DFT results

1. CaGa2N2 (#58): r2SCAN magnetization M 0.00 μ_B/atom
2. Sr3LaGe4O12 (Im-3m): r2SCAN+rVV10 shear modulus 121 GPa, E 301 GPa
3. Al4V2O11 (#2): r2SCAN+D4 formation energy -2.93 eV atom⁻¹
4. HfFe (#221): r2SCAN formation energy -0.14 eV atom⁻¹